Computed values

W(110)/NiAl(110) interface (bcc W, CsCl-type NiAl), stacking from bottom to top, 6:4 coincidence cell, strain ≤ 2.2%, close-packed rows rotated by 16° from one crystal to the next / RPBE (remark: the same calculation in r2SCAN missed its lab check; an idealized interface) / work of adhesion (between the lower W and the upper NiAl) 3.40 J/m²
the reaction N(CH3)3* → CH3N(CH2)CH3* + H* on Rh(111) / RPBE//rev-vdW-DF2 / activation barrier from the adsorbed reactant 0.84 eV / energy of the transition state relative to the gas-phase reactant 0.74 eV
reaction Ni(dmap)2* → Ni(CH3N(CH3)CHCH(CH3)O)(dmap)* + H* on Si-terminated NiSi2(111), dmap: 1-dimethylamino-2-propoxide / RPBE//rev-vdW-DF2 (remark: this method puts whole depositions too far uphill) / reaction energy (each species adsorbed separately) -0.91 eV
gas-phase dissociative electron attachment e⁻ + InMe2(O2CH) → InMe2 + O2CH⁻ / ωB97M-V//ωB97X-D3(BJ) (remark: not checked against measurements) / thermochemical threshold energy at 0 K 1.24 eV
amorphous 1:4:1 indium-gallium-zinc oxide, O atom (bonded to 3 Ga; 2.69 Å from the defect) at an O vacancy (charge 0; the missing O was bonded to 3 Ga; nearest metals Ga at 1.4 Å, Ga at 1.6 Å, Ga at 2.1 Å, Ga at 2.8 Å and Ga at 3.4 Å) / DFT (r2SCAN) (remark: not checked against measurements; a learned potential made the glass; with the core hole its sign may differ) / initial-state O 1s binding-energy shift (relative to its element's mean in the defect-free film) 0.68 eV / initial-state O 1s binding-energy shift (relative to the same atom without the defect) 0.17 eV
amorphous 2:1:1 indium-gallium-zinc oxide, O atom (bonded to 1 In and 3 Zn; 3.39 Å from the defect) at interstitial H (charge +1; as a hydroxyl; nearest metals Ga at 2.5 Å, Zn at 2.6 Å, In at 2.7 Å, Zn at 2.8 Å and In at 3.0 Å) / DFT (r2SCAN) (remark: such values missed their lab check; a learned potential made the glass; includes a lasting rearrangement of the glass) / quadrupole coupling C_Q of ¹⁷O 0.91 MHz / field-gradient asymmetry η 0.73
CH₂CH* on Al/Ir-terminated IrAl(110) / rev-vdW-DF2 / net Bader charge on the adsorbate -0.52 e / work function change on adsorption (one adsorbate per 1.02 nm²) -0.38 eV / highest harmonic wavenumber of the adsorbate 3044 cm-1
amorphous HfO2 between TiN(001) electrodes with 5.2 more O per nm², O atom (bonded to 1 B at 1.42 Å, 1 Ti at 2.06 Å and 1 Hf at 2.12 Å; bonded to the added B; 1.9 Å into the amorphous HfO2 from the electrode's outer plane) at interstitial B (2.4 Å into the amorphous HfO2 from the electrode's outer plane) in a stack / PBEsol ΔSCF on r²SCAN geometries (remark: atoms' shifts narrowly missed their lab check; one small model of the interface; the stack has a lower, rebuilt form; includes a wider rearrangement of the stack) / core-level O 1s binding-energy shift (relative to the same atom without the defect) 1.51 eV / initial-state part of the O 1s shift (relative to the same atom without the defect) 0.75 eV / final-state (screening) part of the O 1s shift (relative to the same atom without the defect) 0.76 eV
amorphous HfF4, reaction Hf* + 4 F* + Zn(C2H5)2(g) → Hf vacancy + HfF3(C2H5)(g) + ZnF(C2H5)(g) at a top Hf atom (originally bonded to 6 F), 1.39 nm² cell / r²SCAN+rVV10 (remark: this method missed its lab check on which materials etch; one site of one small amorphous model) / overall reaction energy per atom removed 4.02 eV
α-SiO₂(0001) (quartz) with 9.7 geminal Si–OH groups per nm², F atom (bonded to Si of the surface) of reacted F2 (split into FHO (with OH from the slab, with no bond to the surface) and F (on Si)), at a coverage of 0.70/nm² / HSE06 ΔSCF on r²SCAN+rVV10 geometries (remark: not checked against measurements; other products may be lower) / core-level F 1s binding-energy shift (relative to F bonded to F in gaseous F2) -4.17 eV
bare (111) face of platinum, dimethylbis(methylcyclopentadienyl)hafnium adsorbed, cell footprint 1.07 nm² / r²SCAN+rVV10 (remark: a lower, reacted state exists; its electronic state is in doubt) / change in the cell's dipole moment on adsorption (positive if its positive end points outward) 1.34 e Å / change in work function on adsorption -2.29 eV / zero-point correction to the adsorption energy 0.09 eV / harmonic entropy of adsorption (250 °C, 1 bar) -229 J/(mol K)
Si(100)-(2×1) with 0.5 ML NH₂ and 0.5 ML H, one of each per dimer, every NH₂ on the same side of the dimer row, reaction N-H* + SiMe3(NMe2) → N-SiMe3* + HNMe2 (first ligand exchange), cell cross-section 1.18 nm² parallel to the surface / r²SCAN+rVV10 / zero-point correction to the activation barrier (from the adsorbed state) -0.03 eV / zero-point correction to the transition-state energy (relative to the separated reactants) -0.03 eV / zero-point correction to the adsorption energy before reaction 0.00 eV / zero-point correction to the reaction energy (from the separated reactants to the separated products) 0.05 eV
clean m-HfO₂(-111), C atom (bonded to 3 H and N; C-N 1.46 Å) of intact adsorbed Hf(NMe2)4, at a coverage of 0.76/nm² / r²SCAN+rVV10 / shortest bond length C-H 1.10 Å / longest bond length C-H 1.11 Å / height above the adsorbate-free surface's top heavy atom 1.2 Å
CH₃NCH₂ + O → CH₃NCH + OH reaction with all species adsorbed on Mo(321) / harmonic transition-state theory on RPBE//rev-vdW-DF2 / log10 of the forward rate constant in s⁻¹ (200 °C, per site at unit coverages) -3.4 / log10 of the forward rate constant in s⁻¹ (300 °C, per site at unit coverages) -0.6 / log10 of the forward rate constant in s⁻¹ (400 °C, per site at unit coverages) 1.4 / log10 of the backward rate constant in s⁻¹ (300 °C, per site at unit coverages) 1.1
3C-SiC, substitutional Mg impurity at the C site, charge state +4, off-site Mg (interstitial–vacancy-like), free-carrier scattering neglected, defect concentration 1×10²⁰ cm⁻³ / r²SCAN + T-matrix and Boltzmann transport (remark: this method missed its lab check on dopants that give free carriers; the defect's scattering is probably a little low; may not be converged in the phonon mesh) / reduction of the lattice thermal conductivity at 300 K 64 % / added thermal resistivity at 300 K 3.5 m K/kW
Ru(0001) with one hcp-bound O atom per four top-layer Ru atoms (2×2 periodicity), Cl atom (bonded to Ru of the surface; one of 3 alike) of reacted SnCl4 (split into Cl3Sn (on O and Ru) and Cl (on Ru)), at a coverage of 0.99/nm² / PBEsol ΔSCF on r²SCAN+rVV10 geometries (remark: not checked against measurements; other products may be lower) / core-level Cl 2p3/2 binding-energy shift (relative to Cl bonded to Sn in gaseous SnCl4, after adding the adsorbate-free surface's work function) -2.94 eV
amorphous 1:1:2 indium-gallium-zinc oxide, Ga atom (bonded to 4 O; 3.45 Å from the defect) at interstitial H (charge -1; as a hydroxyl; nearest metals Zn at 2.5 Å, Zn at 2.6 Å, Ga at 2.9 Å, In at 3.4 Å and Ga at 3.5 Å) / DFT (r2SCAN) (remark: such values missed their lab check; a learned potential made the glass; metals trap two of the electrons, and in HSE06 such forms are almost never as stable as charge +1) / quadrupole coupling C_Q of ⁷¹Ga 9.4 MHz / field-gradient asymmetry η 0.85
amorphous 3:1:2 indium-gallium-zinc oxide, O atom (bonded to 2 In and 1 Zn; to 3 In and 1 Zn without the defect; 2.69 Å from the defect) at an O vacancy (charge +2; the missing O was bonded to 1 In, 1 Ga and 2 Zn; nearest metals Ga at 1.9 Å, In at 2.4 Å, Zn at 2.4 Å, Zn at 2.9 Å and Zn at 3.0 Å) / DFT (r2SCAN) (remark: such values missed their lab check; a learned potential made the glass; includes a lasting rearrangement of the glass) / quadrupole coupling C_Q of ¹⁷O -4.01 MHz / field-gradient asymmetry η 0.79
polar orthorhombic (space group No. 29) HfO₂ co-substituted with La (3.12% of cation sites) and Sc (3.12% of cation sites) plus compensating O-site vacancies (1.56% of O sites), stress-free boundary conditions, one quasirandom Hf₃₀LaScO₆₃ simulation cell, whole-cell polarization switching that swaps polar and spacer layers / r²SCAN+rVV10 / mean travel of the anions relative to the cations 0.533 Å / effective charge of an anion over its travel -1.94 e
glassy InGaZnO₄, one H2 molecule, at one cell's bottleneck, in a ring of 1 Ga, 1 In, 2 Zn and 4 O atoms, centred 2 Å from the nearest atom of the undisturbed glass, closest contact H to Zn 1.97 Å / transition-state theory on r²SCAN+rVV10 (remark: not checked against measurements; a learned potential made the glass; bonds of the glass change; for the intact gas, which may also react with the glass; uncertain by an order of magnitude or more; a real film may be far more permeable) / log10 of the permeability in mol/(m s Pa) (that cell's, dilute gas, 25 °C) -42.2 / log10 of the permeability in mol/(m s Pa) (that cell's, dilute gas, 200 °C) -31.6 / log10 of the permeability in mol/(m s Pa) (that cell's, dilute gas, 400 °C) -26.3
amorphous Ta2O5 with 4.7 OH per nm², (2,4-dimethylpentadienyl)(ethylcyclopentadienyl)ruthenium adsorbed, 1.27 nm² cell / transition-state theory on optB88-vdW//r²SCAN+rVV10 (remark: not checked against measurements; one patch of a glass that a learned potential made; the slab has a lower form) / Arrhenius activation energy of molecular desorption (250 °C) 1.48 eV / log10 of the rate constant of molecular desorption in s⁻¹ (150 °C) 1.1 / log10 of the rate constant of molecular desorption in s⁻¹ (250 °C) 4.5 / log10 of the rate constant of molecular desorption in s⁻¹ (350 °C) 6.8 / log10 of the rate constant of molecular desorption in s⁻¹ (450 °C) 8.4
Ir atom inserted into amorphous Al₂O₃, charge state -1, E_F at midgap, averaged over the lowest-energy site of each cell / PBEsol on r²SCAN geometries (remark: not checked against measurements; a learned potential made the glass) / solution energy (against bulk Ir) 4.67 eV / solution energy (against a free Ir atom) -3.70 eV
barium-doped Hf₀.₅Zr₀.₅O₂ in the polar Pca2_1 phase, Ba on 3.12% of cation sites with compensating V_O on 1.56% of O sites, (001) film, biaxial strain ε = +1%, one quasi-random cation arrangement in a Zr₁₆Hf₁₅BaO₆₃ cell / r²SCAN+rVV10 / density 7.990 g/cm³ / effective polar phonon frequency 291 cm-1
β-Si3N4(0001) with 6.0 NH2 and 6.0 NH per nm², reaction N-WF5* + NH3 → N-WF4(NH2)* + HF (co-reactant's ligand exchange; following N-H* + WF6 → N-WF5* + HF; the grafted W is bonded to one N of the surface; one surface proton has also moved), 1.50 nm² cell / r²SCAN+rVV10 / zero-point correction to the activation barrier (from the adsorbed state) 0.04 eV / zero-point correction to the transition-state energy (relative to the separated reactants) 0.12 eV / zero-point correction to the adsorption energy before reaction 0.08 eV / zero-point correction to the reaction energy (from the separated reactants to the separated products) -0.01 eV
amorphous indium-gallium oxide (1:5 In:Ga), Ga atom (with a share of the trapped electrons; neighbours O at 1.81, 1.88 and 1.89 Å; nearest metal In at 2.58 Å; 2.74 Å from the defect) at interstitial H (charge -1; as a hydroxyl; nearest metals Ga at 2.6 Å, Ga at 2.6 Å, Ga at 2.7 Å, Ga at 2.8 Å and Ga at 2.8 Å) / DFT (r2SCAN) (remark: not checked against measurements; a learned potential made the glass; metals trap two of the electrons, and in HSE06 such forms are almost never as stable as charge +1; includes a lasting rearrangement of the glass; without the cell's charged background, about 0.2 eV higher per unit of positive charge; with the core hole its sign may differ) / initial-state Ga 1s binding-energy shift (relative to its element's mean in the defect-free film) -0.02 eV / initial-state Ga 1s binding-energy shift (relative to the same atom without the defect) 0.08 eV
Si dangling bond (backed by two Si and one O) with P in place of the Si near the interface of SiO2 on Si(001), 1.3 Å deep in Si, measured from interface 1 / hybrid DFT (HSE06) (remark: one site in one model; not checked against measurements) / passivation reaction energy (negative if exothermic) exchanging atoms with black P and Si (Fermi level at mid-gap of Si) -0.47 eV
gaseous acac, name: the neutral radical of the acetylacetonato ligand / binary-encounter-Bethe (BEB) theory on Hartree-Fock orbitals with an ωB97M-V threshold (remark: not checked against measurements) / total electron-impact ionization cross section at 10 eV 0.0102 Å² / total electron-impact ionization cross section at 12 eV 0.116 Å² / total electron-impact ionization cross section at 15 eV 0.760 Å² / total electron-impact ionization cross section at 20 eV 3.02 Å² / total electron-impact ionization cross section at 30 eV 7.27 Å² / total electron-impact ionization cross section at 50 eV 11.4 Å²
isolated Cd⁰–Hf⁰ atom pair, lowest-energy state found, classical scattering from the repulsive branch, as a function of c.m. collision energy / scalar-relativistic ωB97M-V (remark: not checked against measurements) / momentum-transfer cross section (at 100 eV) 5.30 Å² / momentum-transfer cross section (at 300 eV) 3.40 Å² / momentum-transfer cross section (at 1000 eV) 1.98 Å² / momentum-transfer cross section (at 3000 eV) 1.12 Å²
gas-phase reaction Sc(C5Me5)3 → Sc(C5Me5)2 + C5Me5 / a collision-limit estimate on ωB97M-V//PBE0-D3(BJ) (remark: not checked against measurements) / log10 of an upper bound on the high-pressure rate constant in s⁻¹ (200 °C) 7.9 / log10 of an upper bound on the high-pressure rate constant in s⁻¹ (300 °C) 10.6 / log10 of an upper bound on the high-pressure rate constant in s⁻¹ (400 °C) 12.5
2,2,6,6-tetramethyl-3,5-heptanedione (enol) adsorbed on bare Co(0001), molecularly adsorbed at 0.68 per nm² / r²SCAN+rVV10 / net Bader charge on the adsorbate -0.80 e / work function change on adsorption -1.14 eV / magnitude of the adsorbate's Hirshfeld spin moment 0.28 μB
amorphous Al₂O₃ surface bearing 7.2 OH groups per nm², reaction O-H* + MoO2Cl2 → O-MoO2Cl* + HCl at a full inhibitor layer of butyl(dimethylamino)dimethylsilane (bound by SiMe2(nBu)(NMe2) + H* → SiC6H15* + C2H7N; 2.7 per nm²), 1.11 nm² supercell, gas pressure 10 Pa / transition-state theory on optB88-vdW//r²SCAN+rVV10 (remark: not checked against measurements; one patch of a glass that a learned potential made; the slab has a lower form; with estimated vibrations) / log10 of the net rate per site in s⁻¹, ignoring competing reactions (250 °C) -13.7 / log10 of the net rate per site in s⁻¹, ignoring competing reactions (400 °C) -10.9 / log10 of the net rate per site in s⁻¹, ignoring competing reactions (550 °C) -9.1
wurtzite AlN (P63mc), interstitial Na, charge +1 / DFT (r2SCAN) / distance from Na to N (the 3 nearest N) 2.10 Å / stretching force constant between Na and N (the 3 nearest N) 6.6 eV/Å² / distance from Na to Al (the 3 nearest Al) 2.20 Å / stretching force constant between Na and Al (the 3 nearest Al) 7.8 eV/Å² / distance from Na to N (the 4th to 6th nearest N) 2.29 Å / stretching force constant between Na and N (the 4th to 6th nearest N) 2.1 eV/Å²